Q: What does RPBE//rev-vdW-DF2 give for the reaction Ru(hfac)2(CO)2* → Ru(CF3C(O)CC(CF3)O)(hfac)(CO)2* + H* on Ru(0001) precovered with 5.0 H per nm² (1.59 nm² cell, hfac: hexafluoroacetylacetonate) (remark: the search may have missed a lower arrangement of the layer)?
A: The transition-state energy relative to that on the clean surface, both referenced to the gas phase is 0.20 eV.

Q: What does RPBE//rev-vdW-DF2 give for the reaction MoCp(CO)2(NO)* + O* → MoCp(CO)(NO)* + CO2* on Mo(110) precovered with 4.6 O per nm² (1.75 nm² cell) (remark: the barrier may be too high, as the path starts above the reactants' lowest state; the clean surface's cell may differ in width; the clean surface's value is doubtful)?
A: The transition-state energy relative to that on the clean surface, both referenced to the gas phase is 1.05 eV.

Task: estimate the r2SCAN+rVV10//rev-vdW-DF2 result for SiH₃N(CH₃)₂(ads) → SiH₂N(CH₃)₂(ads) + H(ads) on Mo₃Si(110) (Si termination, O precoverage 16.3 nm⁻²) (lateral cell area: 1.35 nm²) (remark: the same calculation in rev-vdW-DF2 missed its lab check on clean surfaces' barriers; the surface itself rearranges; counts from the reactant's rearranged layer; the top may be too high, as its layer is in a higher form than the reactant's; the search may have missed a lower arrangement of the layer; may include a further rebuilding of the surface; it binds differently on the clean surface).
Answer: transition-state energy relative to that on the clean surface, both referenced to the gas phase 1.26 eV

Q: What does r2SCAN+rVV10//rev-vdW-DF2 give for H loss from adsorbed CH₃OH to give CH₃O* and H* on Rh(211) after preadsorption of 1.7 C5H5 per nm² (lateral cell area: 1.78 nm²) (remark: the same calculation in rev-vdW-DF2 missed its lab check on clean surfaces' barriers; the search may have missed a lower arrangement of the layer; the slab's lower magnetic state isn't used; the clean surface's cell may differ in width)?
A: The transition-state energy relative to that on the clean surface, both referenced to the gas phase is 0.15 eV.